formula, symmetry, system, theory, result
Zn5Be2S7, "R3m, no. 160", +3% biaxial strain in the (0001) plane, PBEsol+D4, effective mass of electrons 0.23 m_0
Ag6AsPO8, "R3, no. 146", -3% biaxial strain in the (10-10) plane, HSE06, atomic volume 14 Å3/atom